[r2SCAN] Ba2YB2O6Cl in P2_1/m, No. 11: cell length a = 6.436 Å, lattice parameter b = 5.309 Å, c lattice constant = 11.31 Å
[r2SCAN] Ca2WO5 in C2, No. 5, Ca-site Ag, substitution level 1/8: cell length a = 10.67 Å, lattice parameter b = 4.200 Å, c lattice constant = 6.484 Å, mean dopant-site bond length (CN = 5) = 2.269 Å, lattice volume change on a per-atom basis = -0.227 %
[r2SCAN] BaH2Cu3V2O10 in C2/m, P substituting for O (site 1 of 4), 1 in 20 (remark: not the ground state): cell length a = 10.44 Å, lattice parameter b = 6.004 Å, c lattice constant = 8.394 Å, average distance from the dopant atom to the nearest neighboring atom = 2.001 Å, lattice volume change on a per-atom basis = 6.649 %
[r2SCAN] AgCuCdSiS4 in I-4, Cl substituting for S, 1 in 16: cell length a = 5.679 Å, c lattice constant = 10.45 Å, mean dopant-site bond length (CN = 4) = 2.843 Å, lattice volume change on a per-atom basis = 2.477 %
[HSE06] ordered In0.2Al0.8P0.8As0.2 in R3m, No. 160: cell length a = 3.959 Å, c lattice constant = 48.55 Å, ρ_calc = 3.187 g/cm³, average nearest-neighbor distance ⟨d_NN⟩ = 2.394 Å, minimum nearest-neighbour distance = 2.355 Å
[PBEsol] Ti2Pt9Zn in P4/mmm, Ag substituting for Pt (site 4 of 4), 1 in 18: cell length a = 3.895 Å, c lattice constant = 11.67 Å, mean dopant-site bond length (CN = 12) = 2.767 Å, lattice volume change on a per-atom basis = 0.452 %
[r2SCAN] HfNi4Al3 in P4/mmm: cell length a = 4.169 Å, c lattice constant = 5.920 Å
[r2SCAN] CaBiS2Br in C2/m, No. 12, S-site O (4-fold site), substitution level 1/12: cell length a = 13.40 Å, lattice parameter b = 4.027 Å, c lattice constant = 9.966 Å, mean dopant-site bond length (CN = 4) = 2.371 Å, lattice volume change on a per-atom basis = -2.593 %
[r²SCAN+rVV10] α-GeSe in Pnma, Mn substituting for Ge, 1 in 16: cell length a = 11.11 Å, lattice parameter b = 3.815 Å, c lattice constant = 4.453 Å, mean dopant-site bond length (CN = 3) = 2.561 Å, lattice volume change on a per-atom basis = -0.829 %
[r2SCAN] LaScB2O6 in R-3, Hf substituting for Sc, 1 in 4: cell length a = 5.000 Å, c lattice constant = 16.55 Å, mean dopant-site bond length (CN = 6) = 2.097 Å, lattice volume change on a per-atom basis = 1.112 %
[r2SCAN] HfRhNiSn in F-43m, No. 216: cell length a = 6.360 Å
[r2SCAN] Ta3W4Mo in P4/mmm, No. 123, Ta-site Zr (site 2 of 2), substitution level 1/12: cell length a = 3.211 Å, c lattice constant = 12.89 Å, mean dopant-site bond length (CN = 8) = 2.824 Å, lattice volume change on a per-atom basis = 0.585 %